Mg10N4SeS3 in P1 by PBEsol → bulk modulus 86 GPa